Computed values

With PBEsol, we obtain for a (111)-oriented cubic ceria surface (12.5 Å film) an electron affinity of 4.37 eV. In the lab, CeO2 (Fm-3m) shows an electron affinity of 4 eV (from conduction band minimum versus vacuum).

Calculations on the (100) surface of NaLi2AgI4 [I-42m] (9.9 Å film) with r2SCAN yield an electron affinity of 3.12 eV.

Calculations on a (100)-oriented MnCs2F2Cl4 surface [I4/mmm] (10.3 Å film) with HISS yield an electron affinity of 5.93 eV.

With r2SCAN, we obtain for a neutral Pb-on-Ca antisite defect in a sheet of PbCa2Br6 (27-atom cell) an electron affinity of 3.38 eV.

Calculations on the (110) surface of Ti2FeCoSb2 [I-42d] (4.1 Å film) with r2SCAN yield an electron affinity of 3.94 eV.

With PBEsol+D3(BJ), we obtain for a sheet of PH4Br [P4/nmm] (2 layers) an electron affinity of 2.37 eV.

Calculations on a (010)-oriented IrAsTe surface [Pca21] (12.3 Å film) with rev-vdW-DF2 yield an electron affinity of 4.71 eV.

With PBEsol, we obtain for the (11-20) surface of RaSnF6 [R-3] (3.8 Å film) an electron affinity of 3.37 eV.